First-principles data

Cu2InAlSeS3 in P1, #1 by HISS → harmonic mean of the directional hole effective masses 0.580 m0, Voigt–Reuss–Hill shear modulus 31.64 GPa, Hill-averaged Young's modulus 83.09 GPa, highest Γ-point phonon frequency of the simulation cell 437.9 1/cm, ΔH_mix relative to Cu2InAlS4 (I-4) and Cu2InAlSe4 (I-4) 4.709 meV per atom, Poisson's ratio νH in the Hill approximation 0.313
MgZn4HgO6 in C2 by DFT-LDA → atomic volume 10 A^3/atom
Rb2LiIrCl6 in I4/m by HSE (remark: doubtful) → frequency of the lowest Γ-point optical mode (negative values denote imaginary frequencies) 20.55 1/cm
Hf2TiSnSe8 in C2/m, #12 by HSE06+D3(BJ) (remark: doubtful: the cell and its end members may not have kept one structure) → ΔH_mix relative to HfSnSe4 (P-3m1) and HfTiSe4 (P-3m1) 28.14 meV per atom
Mg2PbSe4 in I-42m, #121 by MS-PBEl → me* 0.77 m0
BaBi in P-6m2, #187 by DFT-LDA → frequency of the lowest Γ-point optical mode (negative values denote imaginary frequencies) 59.16 1/cm
Zr3MoRu2Si3 in Amm2, #38 by r²SCAN → atomic volume 16 A^3/atom
zinc metagermanate in Amm2, #38 by GGA-PBEsol → frequency of the lowest Γ-point optical mode (negative values denote imaginary frequencies) 39.43 1/cm
ScIn3GaN5 in R3m, #160 by mTASK → harmonic mean of the directional hole effective masses 0.543 m0
tI16-B2CO, pressurized to 5 GPa by SCAN0 → calculated direct gap Eg,dir 6.081 eV
Al4P3As in P-4m2, #115, (001) biaxial strain, ε = -1% by HSE (remark: without LO-TO splitting) → top zone-centre optical mode 481 1/cm
NiRh4Al5 in P4/m by DFT-LDA → electronic DOS in a window of about ±0.2 eV centered on the Fermi energy 0.415 states/eV per atom
Ni4AlGe3 in Im-3m, #229 by mBEEF → atomic volume 12 A^3/atom
W2InGaO8 in Imm2, #44 by HSE (remark: doubtful: the run may have ended in a false, metastable or unconverged electronic or spin state) → calculated band gap 0.0 eV
ScInS2 in R-3m by PET-OMAD-S (machine-learned potential) → Voigt–Reuss–Hill shear modulus 29.19 GPa, Hill-averaged Young's modulus 73.81 GPa, energy per atom referenced to the R3m structure -6.43 meV per atom, Poisson's ratio νH in the Hill approximation 0.264, longitudinal sound speed in the polycrystalline material 4.598 km s⁻¹, speed of sound (shear waves, polycrystal) 2.603 km s⁻¹
vanadium disulfide in R3m, #160, -3.6% uniaxial strain parallel to [1-100] by HSE06+D3(BJ) → frequency of the lowest Γ-point optical mode (negative values denote imaginary frequencies) 239.8 1/cm
TiPdGeSi in Pmn21, #31 by HSE12 → atomic volume 16 A^3/atom
NiCuS2 in P-4m2 by DFT-LDA → atomic volume 16 A^3/atom
Ba2GaNbO6 in Fm-3m, #225 by r²SCAN (remark: doubtful) → me* 1.73 m0
Zr2TiAuN in P4/mmm, #123, cell parameters taken from Zr2VAuN by r²SCAN → electronic DOS in a window of about ±0.2 eV centered on the Fermi energy 0.523 states/eV per atom, spin polarisation near the Fermi level 8.28 %, largest atomic spin magnetic moment 0.515 Bohr magnetons
CsLiCdTe2 in I-4m2, #119 by TM → calculated direct gap Eg,dir 1.862 eV
In2AlP2Sb in P3m1 by SCAN+rVV10 → atomic volume 26 A^3/atom
Ga5Al3Sb2As6 in Amm2, #38 by M06-SX (remark: doubtful: it includes the strain energy of another functional's geometry) → ΔH_mix relative to Ga5Al3Sb8 (Amm2) and Ga5Al3As8 (Amm2) 17.65 meV per atom
MgCd4S5 in R3m, #160, (11-20) biaxial strain, ε = -1.2% by HSE (remark: without LO-TO splitting) → top zone-centre optical mode 378 1/cm